Q: What does HSE06-D3(BJ)//r2SCAN+rVV10 give for the reaction Al(CO)* + 3 F* → Al vacancy + AlF3(CO)(g) at a top Al atom (originally bonded to 3 F and 3 O) on fluorinated α-Al2O3(0001), with 10.2 F per nm² (in a rebuilt form of the surface, 1.37 nm² cell) (remark: not checked against measurements; the starting site has a lower form; the surface has many rebuilt forms, and lower ones may exist)?
A: The E_des(etch product) is 4.70 eV.

Task: estimate the r2SCAN+rVV10 result for the reaction Ni(NMe3)2* + 2 Cl* → Ni vacancy + NiCl2(NMe3)2(g) at a top Ni atom (originally bonded to 5 Cl) on NiCl2(10-14) (1.44 nm² cell) (remark: not checked against measurements).
Answer: E_des(etch product) 1.84 eV

Task: estimate the rev-vdW-DF2//r2SCAN+rVV10 result for the reaction AlH2* + F* → Al vacancy + AlH2F(g) at a top Al atom (originally bonded to 5 F) on α-AlF3 (11-20) surface (1.39 nm² cell) (remark: not checked against measurements).
Answer: E_des(etch product) 3.02 eV

Task: estimate the RPBE//r2SCAN+rVV10 result for the reaction YH3* → Y vacancy + YH3(g) at a top Y atom (originally bonded to 8 F) on YF3(010) facet (1.66 nm² cell) (remark: not checked against measurements).
Answer: E_des(etch product) 4.47 eV

Task: estimate the HSE06-D3(BJ)//r2SCAN+rVV10 result for the reaction Hf(acac)4* → Hf(acac)4(g) at the added Hf atom (originally bonded to 6 F) on HfF4(100) with one added HfF4 unit (1.52 nm² cell) (remark: not checked against measurements; a state may be metastable; crowded by its periodic images).
Answer: E_des(etch product) 2.97 eV

Task: estimate the ωB97M-V//r2SCAN+rVV10 result for the reaction La(NMe2)2* + F* → La vacancy + LaF(NMe2)2(g) at a top La atom (originally bonded to 9 F) on LaF3(0001) facet (1.33 nm² cell) (remark: not checked against measurements; a state may be metastable).
Answer: E_des(etch product) 6.08 eV

Q: What does ωB97M-V//r2SCAN+rVV10 give for the reaction Al(hfac)3* → Al vacancy + Al(hfac)3(g) at a top Al atom (originally bonded to 4 F and 2 O) on amorphous form of AlOF (in a rebuilt form of the surface, 1.39 nm² cell) (remark: not checked against measurements; a state may be metastable; crowded by its periodic images; one site of one small amorphous model)?
A: The E_des(etch product) is 2.69 eV.

Task: estimate the RPBE//r2SCAN+rVV10 result for the reaction InCl3(CO)* + 3 H* (on O) → In vacancy holding 3 H + InCl3(CO)(g) at a top In atom (originally bonded to 5 O) on clean In2O3(111) slab with the bixbyite structure (1.78 nm² cell) (remark: not checked against measurements; a state may be metastable; the last uptake includes an O atom's return to its site).
Answer: E_des(etch product) 0.81 eV

Q: What does rev-vdW-DF2//r2SCAN+rVV10 give for the reaction Zn(tfac)2* + 2 H* (on O) → Zn vacancy holding 2 H + Zn(tfac)2(g) (tfac = trifluoroacetylacetonate) at a top Zn atom (originally bonded to 3 O) on ZnO(10-10) (wurtzite, P6_3mc, bare surface) (1.34 nm² cell) (remark: not checked against measurements; a state may be metastable; crowded by its periodic images)?
A: The E_des(etch product) is 2.54 eV.

Task: estimate the RPBE//r2SCAN+rVV10 result for the reaction Zn(HCOO)2* → Zn vacancy + Zn(HCOO)2(g) at a top Zn atom (originally bonded to 4 Cl) on (100) face of ZnCl2 in the δ phase (1.82 nm² cell) (remark: not checked against measurements).
Answer: E_des(etch product) 1.28 eV

Q: What does HSE06-D3(BJ)//r2SCAN+rVV10 give for the reaction Zr(OiPr)2* + 2 F* → Zr vacancy + ZrF2(OiPr)2(g) at a top Zr atom (originally bonded to 6 F) on β-ZrF4(100) (1.54 nm² cell) (remark: not checked against measurements; a state may be metastable)?
A: The E_des(etch product) is 3.86 eV.

Task: estimate the RPBE//r2SCAN+rVV10 result for the reaction Hf(CH3CN)2* + 4 F* → Hf vacancy + HfF4(CH3CN)2(g) at a top Hf atom (originally bonded to already come out onto the surface, 6.3 Å from its site, and has 6 F) on fluorinated (-111)-oriented slab of monoclinic HfO2 with 18.3 × 10¹⁴ fluorine atoms per cm² (in a rebuilt form of the surface, 1.31 nm² cell) (remark: not checked against measurements; the surface has many rebuilt forms, and lower ones may exist; the surface is metastable, as it has a lower form).
Answer: E_des(etch product) 1.08 eV

Task: estimate the ωB97M-V//r2SCAN+rVV10 result for the reaction In(OCH3)3* → In vacancy + In(OCH3)3(g) at a top In atom (originally bonded to 6 F) on InF3(01-12) (1.17 nm² cell) (remark: not checked against measurements).
Answer: E_des(etch product) 5.40 eV

Q: What does HSE06-D3(BJ)//r2SCAN+rVV10 give for the reaction YCl3(py)* + 3 H* (on O) → Y vacancy holding 3 H + YCl3(py)(g) (py = pyridine) at a top Y atom (originally bonded to 5 O) on clean Y2O3(111) slab with the bixbyite structure (1.94 nm² cell) (remark: not checked against measurements; a state may be metastable)?
A: The E_des(etch product) is 5.68 eV.

Q: What does RPBE//r2SCAN+rVV10 give for the reaction SnCl2* + 2 F* → Sn vacancy + SnF2Cl2(g) at a top Sn atom (originally bonded to 6 F) on SnF4(001) facet (1.65 nm² cell) (remark: not checked against measurements; a state may be metastable)?
A: The E_des(etch product) is 0.52 eV.

Task: estimate the RPBE//r2SCAN+rVV10 result for the reaction Mg(CF3COO)* + Cl* → Mg vacancy + MgCl(CF3COO)(g) at a top Mg atom (originally bonded to 5 Cl) on MgCl2(10-14) facet (1.56 nm² cell) (remark: not checked against measurements).
Answer: E_des(etch product) 1.39 eV

Task: estimate the rev-vdW-DF2//r2SCAN+rVV10 result for the reaction CuBr* + Cl* → Cu vacancy + CuClBr(g) at a top Cu atom (originally bonded to 4 Cl) on CuCl2(001) (1.67 nm² cell) (remark: not checked against measurements; a lower magnetic state may exist; its electronic state is in doubt).
Answer: E_des(etch product) 2.72 eV

Task: estimate the rev-vdW-DF2//r2SCAN+rVV10 result for the reaction Ni(HCOO)2* + 2 H* (on O) → Ni vacancy holding 2 H + Ni(HCOO)2(g) at a top Ni atom (originally bonded to 5 O) on bare NiO(100) surface (1.38 nm² cell) (remark: not checked against measurements; another spin state is close in energy).
Answer: E_des(etch product) 2.93 eV

Q: What does ωB97M-V//r2SCAN+rVV10 give for the reaction Ga(OCH3)2* + F* → Ga vacancy + GaF(OCH3)2(g) at a top Ga atom (originally bonded to 5 F) on GaF3(01-12), fivefold site (2.01 nm² cell) (remark: not checked against measurements; a state may be metastable)?
A: The E_des(etch product) is 5.11 eV.

Q: What does HSE06-D3(BJ)//r2SCAN+rVV10 give for the reaction Sr(acac)2* → Sr vacancy + Sr(acac)2(g) at a top Sr atom (originally bonded to 7 F) on SrF2(111) (1.29 nm² cell) (remark: not checked against measurements; crowded by its periodic images)?
A: The E_des(etch product) is 5.05 eV.

Q: What does ωB97M-V//r2SCAN+rVV10 give for the reaction ScI3* → Sc vacancy + ScI3(g) at a top Sc atom (originally bonded to 5 F) on ScF3(100), fivefold site (1.62 nm² cell) (remark: not checked against measurements; a state may be metastable; the vacancy's form may be peculiar to r2SCAN+rVV10)?
A: The E_des(etch product) is 4.87 eV.

Q: What does rev-vdW-DF2//r2SCAN+rVV10 give for the reaction Hf(Me2amd)* + 3 F* → Hf vacancy + HfF3(Me2amd)(g) (Me2amd = N,N'-dimethylacetamidinate) at a top Hf atom (originally bonded to 6 F) on amorphous HfF4 (1.39 nm² cell) (remark: not checked against measurements; one site of one small amorphous model)?
A: The E_des(etch product) is 2.89 eV.

Task: estimate the RPBE//r2SCAN+rVV10 result for the reaction Ga(OH)3* → Ga vacancy + Ga(OH)3(g) at a top Ga atom (originally bonded to 3 F and 2 O) on fluorinated β-Ga2O3(010) with 11.6 F/nm² (1.37 nm² cell) (remark: not checked against measurements; a state may be metastable; the surface is metastable, as it has a lower form).
Answer: E_des(etch product) 2.68 eV

Q: What does RPBE//r2SCAN+rVV10 give for the reaction Pd(acac)* + Cl* → Pd vacancy + PdCl(acac)(g) at a top Pd atom (originally bonded to 4 Cl) on α-PdCl2(110) (1.55 nm² cell) (remark: not checked against measurements; a state may be metastable)?
A: The E_des(etch product) is 0.71 eV.